At the TASK level, UO2F2 (R-3m) shows a calculated minimum direct band gap of 2.908 eV.
According to PBEsol, MgRhNiIn (F-43m, no. 216) has an E_f of -0.35 eV/atom.
According to HISS, Ge13SiC2 (Cm) has an atomic volume of 19.1 Å³ per atom.
According to r2SCAN, LaZn2GeC (Cmcm, no. 63) (+0.8% biaxial strain in the (001) plane) has a maximum first-shell bond length around carbon of 1.970 angstrom and a perpendicular strain ε⊥ along the (001) normal of -0.693 %.